Calculated properties

r²SCAN+rVV10 predicts that TaN-terminated tungsten carbide-type tantalum nitride (10−11) covered by iridium (111) (remark: this method failed its lab check) has a work of separation (WoS) of 3.86 J m-2, a work of adhesion (capped at twice the metal surface energy) of 3.86 J m-2 and an angle of contact of 71 °.